Simulation summary

Task: estimate the HSE06 hybrid DFT result for polar orthorhombic (Pca21) Hf0.5Zr0.5O2 with Ga on 3.12% of the cation sites, Sc on 3.12% of the cation sites and compensating vacancies on 1.56% of the O sites (stress-free, one quasi-random Hf15Zr15GaScO63 cell) (remark: not checked against measurements).
Answer: lattice parameter a 5.247 Å, cell parameter b 5.039 Å and cell length c 5.074 Å

Q: What does B3LYP-D4/C-PCM give for the first intermediate in the aqueous cleavage of the Si-Ge bond of Si(OH)2-Ge on an edge of a ten-atom cage cut from silicon and capped with H, as on a (100) face, with Si elsewhere (a cluster model of SiGe) by water (3 further explicit waters, in pure water, associative path; at this point: adduct)?
A: The Si(central)–Ge(leaving) bond length is 2.541 Å.

Task: estimate the DD-PBE0 on HSE06 geometries result for an Ir_Zn center in B4 OZn (charge +1, spin 1, about Cs symmetry, nucleus: O with 3 Zn at 1.96 to 2.04 Å and 1 Ir at 2.01 Å, 2.01 Å from the atom with the most spin, mean of 2 alike) (remark: the sign means little, as η is near 1).
Answer: ¹⁷O quadrupolar coupling constant CQ -3.20 MHz

Task: estimate the r2SCAN meta-GGA result for a Zn atom (bonded to 4 O; 3.82 Å from the defect) at an O vacancy holding one H (charge -1; as H on metal; the missing O was bonded to 2 Ga and 2 Zn; nearest metals Ga at 1.8 Å, Zn at 2.1 Å, Zn at 2.1 Å, Ga at 2.4 Å and Ga at 3.3 Å) in amorphous ternary oxide containing gallium and zinc in a mole ratio of 2 to 1 (remark: not checked against measurements; a learned potential made the glass; metals trap two of the electrons; includes a lasting rearrangement of the glass; without the cell's charged background, about 0.2 eV higher per unit of positive charge; with the core hole its sign may differ).
Answer: Zn 1s binding energy shift without final-state effects, relative to the Zn average in the defect-free film -0.05 eV and initial-state Zn 1s core-level binding energy shift relative to the same atom in the defect-free structure 0.20 eV

Task: estimate the r2SCAN+rVV10 result for a vacuum-separated Hf0.5Zr0.5O2 (110) slab containing 12 cation planes and constructed from the tetragonal structure (space group P42/nmc) (Miller indices referred to a 3.6 × 3.6 × 5.2 Å cell, alternating Hf and Zr planes, clean surface) (remark: not checked against measurements; it may have no barrier to the lower form; only metastable).
Answer: size of the in-plane polar shift between the cation and anion sublattices in the middle of the film 0.053 Å and magnitude of the out-of-plane cation–anion polar displacement at the film center 0.000 Å

Task: estimate the HSE06 (relaxed in HSE06) + transition-state theory with r2SCAN prefactors result for molecular N2 at an interstitial site in a-In2O3 (averaged over void-adjacent sites) (remark: a learned potential made the glass; not checked against measurements; a lower hop is often missed; one hop doesn't show how mobile it is).
Answer: log₁₀(k/s⁻¹) of the lowest-barrier N2 migration hop at 100 °C, q = 0 -7.3, log₁₀(k/s⁻¹) of the lowest-barrier N2 migration hop at 250 °C, q = 0 -1.6 and log₁₀(k/s⁻¹) of the lowest-barrier N2 migration hop at 400 °C, q = 0 1.5

Task: estimate the r2SCAN ΔSCF result for Ca_Hf–C_O in m-HfO2 (charge +2, on the O site with 3 Hf at 2.04 to 2.14 Å, atom: C with 2 O at 1.30 to 1.34 Å, 3 Hf at 2.45 to 2.78 Å and 1 Ca at 2.52 Å, part of the defect) (remark: such values missed their lab check).
Answer: C 1s BE shift due to initial-state effects, relative to the C_i defect at q = +4 -2.94 eV

Q: What does DD-r2SCAN give for H_i–Be_Ga in zinc blende AsGa (F-43m, cubic) (minimum-energy configuration at every charge state)?
A: The relaxation volume ΔV_rel of the 0 charge state is -0.8 Å³, the dE_f/dε for biaxial strain in the (001) plane, tension positive, q = 0 is 4 meV/%, the strain derivative of the defect formation energy for uniaxial stress along [110] (tensile strain positive), charge state 0, minimum over defect orientations is -11 meV/% and the dE_f/dε for uniaxial stress ∥ [110] (ε > 0 in tension, q = 0, max. over orientations) is 15 meV/%.

Task: estimate the r2SCAN meta-GGA result for an O atom (bonded to 1 In, 1 Ga and 1 Zn; 2.50 Å from the defect) at an O vacancy with one H 2.2 Å away (charge -1; as H on metal; the missing O was bonded to 2 In and 2 Ga; the metals nearest to the vacant site are In at 1.5 Å, Zn at 1.7 Å, In at 2.3 Å, Ga at 2.8 Å and Ga at 3.7 Å) in amorphous 4:2:3 indium-gallium-zinc oxide (remark: such values missed their lab check; a learned potential made the glass; metals trap two of the electrons, and in HSE06 such forms are almost never as stable as charge +1).
Answer: electric quadrupole coupling constant C_Q of the O-17 nucleus 6.03 MHz and EFG tensor asymmetry 0.09

Q: What does RPBE on rescaled r2SCAN geometries give for a freestanding 3.04 nm (112) film of PTa (I41md, tetragonal) (Ta-terminated upper face, dissimilar lower face, 28 atomic layers) (remark: functionals differ widely on its moments)?
A: The highest atom-resolved magnetic moment is 0.14 Bohr magnetons, the lowest site magnetic moment (largest moment taken as positive) is 0.00 Bohr magnetons and the signed sum of atomic magnetic moments in the 56-atom cell is 0.28 Bohr magnetons.

Task: estimate the optB88-vdW//rev-vdW-DF2 result for the bond scission of adsorbed CH2C(O)CHC(O)O that gives CHC(O)CHC(O)O* and H* on rhodium (100) (remark: the same calculation in rev-vdW-DF2 missed its lab check).
Answer: barrier height from the adsorbed reactant to the transition state 0.88 eV

Q: What does optB86b-vdW on r2SCAN geometries give for a Mn_Ir center in IrO2 (P42/mnm, tetragonal) (rich limits from the elemental reference phases or the onset of spontaneous vacancy formation, neglecting secondary compound phases) (remark: not checked against measurements)?
A: The Mn impurity formation energy in the Ir-rich limit, referenced to bulk Mn is -2.54 eV and the Mn impurity formation energy in the O-rich limit, referenced to bulk Mn is -5.38 eV.